Calculations on trigonal V2W2S7Te in P3m1 with r²SCAN+D3(BJ) yield a near-Fermi-level density of states (DOS, window half-width ≈ 0.4 eV) of 0.187 states/eV per atom, a spin polarization ratio near the Fermi energy of -46.70 % and a largest local spin magnetic moment μ_spin of 1.000 μ_B.
Calculations on tetragonal CaC2 (calcium carbide) in I4/mmm with GW (G0W0@PBE) yield a theoretical Eg^dir of 4.157 eV.